First-principles data

According to hybrid DFT (HSE06), a (100) slab of BaBiS2F (P4/nmm, #129) (10.3 Å film) has a calculated smallest direct gap of 0.664 eV.